Simulation summary

[DFT (r2SCAN)] romarchite (tin monoxide), tin vacancy adjacent to a hydrogen interstitial defect, charge -1, C1 but nearly Cs symmetry, local vibrational mode: the highest of 3, mainly a stretch of O-H: harmonic frequency shift on replacing the defect's hydrogen with deuterium = -994.0 cm-1, H/D wavenumber ratio in the harmonic approximation on deuteration of the defect = 1.374, harmonic isotopic shift on replacing ¹⁶O with ¹⁸O at a site 0.97 Å from the defect's H = -11.7 cm-1
[RPBE//rev-vdW-DF2] reaction Cu(iPr-amd)* → Cu* + iPr-amd* on Al/Cu-terminated θ-CuAl2(101), iPr-amd: N,N'-diisopropylacetamidinate (remark: the saddle has no imaginary mode on a rigid slab): transition-state energy relative to the adsorbed reactant = 0.43 eV, ETS relative to the gas-phase reactant = -2.23 eV
[scalar-relativistic r2SCAN] isolated Ta⁰–Hg⁰ atom pair, lowest electronic state found, the interaction energy over the bare nuclei's repulsion (remark: not checked against measurements): ratio of the interatomic potential to the unscreened nuclear Coulomb repulsion at 0.45 Å = 0.0412, ratio of the interatomic potential to the unscreened nuclear Coulomb repulsion at 0.5 Å = 0.0321, ratio of the interatomic potential to the unscreened nuclear Coulomb repulsion at 0.6 Å = 0.0196, ratio of the interatomic potential to the unscreened nuclear Coulomb repulsion at 0.7 Å = 0.0126, ratio of the interatomic potential to the unscreened nuclear Coulomb repulsion at 0.8 Å = 0.00832, ratio of the interatomic potential to the unscreened nuclear Coulomb repulsion at 0.9 Å = 0.00558
[DFT (r2SCAN)] amorphous Ga2O3, O atom (bonded to 2 Ga; 2.62 Å from the defect) at an O vacancy (charge +2; the missing O was bonded to 3 Ga; nearest metals Ga at 1.9 Å, Ga at 2.1 Å, Ga at 2.4 Å, Ga at 3.5 Å and Ga at 3.5 Å) (remark: not checked against measurements; a learned potential made the glass; without the cell's charged background, about 0.2 eV higher per unit of positive charge; with the core hole its sign may differ): initial-state contribution to the O 1s binding energy shift from the average over O atoms in the defect-free film = -0.73 eV, initial-state ΔBE(O 1s) vs. the same atom without the defect = 0.35 eV
[transition-state theory on r2SCAN+rVV10] amorphous SiOₓ with x = 1.5 (modelled as Si44O66), reaction Si-Si + HCl → Si-Cl + H-Si of one molecule with one Si-Si bond, at one 2.3 Å bond picked for a low transition state, with the attacked Si bonded to 2 O and 2 Si, and the leaving Si to 3 O and 1 Si at angles of 107°, 108° and 116° to the bond (remark: not checked against measurements; the glass is a bond-switching model; other bonds change too; may be several orders of magnitude too high; no tunnelling or back reaction): log10 of the first-order rate constant in s⁻¹ at 25 °C for a molecule adjacent to the bond = -5.8, log10 per-bond rate (s⁻¹, equilibrated with 1 bar of gas, 25 °C) = -6.5
[rev-vdW-DF2] the reaction CH3CH2I* → C2H5* + I* on Mo(110) precovered with 2.3 acac per nm², 1.75 nm² cell, acac: acetylacetonate (remark: this method missed its lab check on clean surfaces' barriers; the layer has a lower arrangement that the search missed; the clean surface's cell may differ in width): ΔΔE_TS (covered − clean, each vs. gas phase) = 0.87 eV
[r2SCAN on r2SCAN+rVV10 geometries] bare Pt(111), N atom (in H3N2; bonded to 2 H and N, and to Pt of the surface) of the adsorbed product of the step N2H4 → NHNH2* + H* (N2H4 dissociates at a bond to H), coverage 0.94 per nm² (remark: the program warned about the relaxation's electronic state; the product may have lower forms): Bader effective charge of nitrogen in the ground state = -0.76 e, QTAIM charge of N in the presence of the core hole, including the hole's charge = -0.93 e, change in adsorbate Bader electron population from the ground state to the core-hole state (overestimates electron transfer) = 0.65
[ωB97M-V/C-PCM//B3LYP-D4] the aqueous cleavage of the In-O bond of InCl2(H2O)-OIn(OH)2(H2O) (a cluster model of In2O3) by F⁻, 3 further explicit waters, etchant at 1 mol/L, a path on which the metal first binds the new group (remark: this method missed its lab check; the change with temperature is unreliable; the metal has fewer neighbors than in many solids, so may react far more easily than its film; the metal may hold too few waters; ωB97M-V's barriers on metals are below measured ones; forms with a further bridge, which can be much lower, were left out): log10 of the reaction rate per bond in 1/s from the Eyring equation at 80 °C with 1 M etchant = 5.3